DFT results

Task: estimate the r2SCAN result for LiNi4Cd8(310) surface (I4/mmm, tetragonal) (spin-paired calculation).
Answer: specific surface energy 1.0 J/m2

Q: What does r2SCAN+rVV10 give for BiGeTe3(0001) surface (P-31m, trigonal)?
A: The specific surface energy is 0.1 J/m2.

Q: What does r2SCAN give for vanadium diarsenide(40-1) surface (C2/m, monoclinic)?
A: The specific surface energy is 1.2 J/m2.

Q: What does r2SCAN give for ZrFe6Ga6(001) surface (Immm, orthorhombic)?
A: The specific surface energy is 1.8 J/m2.

Q: What does r2SCAN give for FeSbTe(001) surface (P2_1/c, monoclinic) (spin-paired calculation)?
A: The specific surface energy is 0.9 J/m2.

Q: What does r2SCAN give for Ba3Ga4O9(001) surface (P-1, triclinic)?
A: The specific surface energy is 0.8 J/m2.

Task: estimate the r2SCAN result for Y4HfN5(001) surface (I4, tetragonal).
Answer: specific surface energy 1.2 J/m2

Task: estimate the r2SCAN result for the (10-17) surface of Mg3MoO6 (R3).
Answer: specific surface energy 1.1 J/m2

Q: What does r2SCAN give for Ti3ZnB4(0001) surface (P-6m2, hexagonal)?
A: The specific surface energy is 1.9 J/m2.

Task: estimate the r2SCAN+rVV10 result for stannite Cu2CdGeTe4(102) surface.
Answer: specific surface energy 0.5 J/m2

Task: estimate the r2SCAN result for the (10-11) surface of Ca2MgNi16 (R3m).
Answer: specific surface energy 1.8 J/m2

Q: What does r2SCAN give for Ba2Nb5O9(201) surface (P4/mmm, tetragonal)?
A: The specific surface energy is 1.5 J/m2.

Task: estimate the r2SCAN result for the (103) surface of SrCd2Ga2 (I4/mmm).
Answer: specific surface energy 0.8 J/m2

Task: estimate the r2SCAN+rVV10 result for the (101) surface of Cd2GeSiAs4 (I-4).
Answer: specific surface energy 0.8 J/m2

Q: What does PBEsol give for the (201) surface of BiCuOTe (P4/nmm)?
A: The specific surface energy is 0.4 J/m2.

Task: estimate the r2SCAN result for SrGaGe(10-14) surface (P6_3/mmc, hexagonal).
Answer: specific surface energy 0.6 J/m2

Q: What does r2SCAN+rVV10 give for La3MgBi5(30-34) surface (P6_3/mcm, hexagonal)?
A: The specific surface energy is 0.8 J/m2.

Task: estimate the r2SCAN result for Rb2HfTe3O12(01-12) surface (R-3m, rhombohedral).
Answer: specific surface energy 1.1 J/m2

Q: What does r2SCAN give for PrFe4B4(120) surface (P4_2/n, tetragonal)?
A: The specific surface energy is 2.1 J/m2.

Task: estimate the r2SCAN result for calcium pyroniobate(100) surface (Fd-3m, cubic).
Answer: specific surface energy 1.4 J/m2

Q: What does r2SCAN give for MnCo(100) surface (Pm-3m, cubic)?
A: The specific surface energy is 2.3 J/m2.

Task: estimate the r2SCAN result for FeCo6Ga3(001) surface (P2_1/m, monoclinic).
Answer: specific surface energy 2.0 J/m2

Task: estimate the r2SCAN+rVV10 result for chalcopyrite GaAlAs2(110) surface.
Answer: specific surface energy 0.9 J/m2

Task: estimate the r2SCAN result for the (11-1) surface of Ti5N2 (C2/c).
Answer: specific surface energy 2.4 J/m2

Task: estimate the r2SCAN result for CuGeAs2(112) surface (I-42d, tetragonal).
Answer: specific surface energy 0.7 J/m2

Task: estimate the r2SCAN+rVV10 result for B2AsP(110) surface (I-42d, tetragonal).
Answer: specific surface energy 2.0 J/m2

Task: estimate the r2SCAN+rVV10 result for CuAu-type InGaAs2(001) surface.
Answer: specific surface energy 0.9 J/m2

Q: What does r2SCAN give for Y5Ge3(10-11) surface (P6_3/mcm, hexagonal)?
A: The specific surface energy is 1.4 J/m2.

Task: estimate the r2SCAN result for Mg3ZnTe4(110) surface (P-43m, cubic).
Answer: specific surface energy 0.4 J/m2

Q: What does r2SCAN give for ZrCuSiAs(001) surface (P4/nmm, tetragonal)?
A: The specific surface energy is 1.5 J/m2.

Task: estimate the r2SCAN result for the (310) surface of TiW4 (C2/m).
Answer: specific surface energy 3.5 J/m2

Task: estimate the r2SCAN result for ZrFe4Si2(201) surface (Pnnm, orthorhombic).
Answer: specific surface energy 2.3 J/m2